First-principles data

Measurements on YTaO4 (phase not stated) find an optical gap of 5.1 eV (undoped, absorption and luminescence spectra). At the HSE06@PBE level, yttrium tantalate (P-4m2, no. 115) (at 3 GPa) shows a calculated energy gap of 4.39 eV.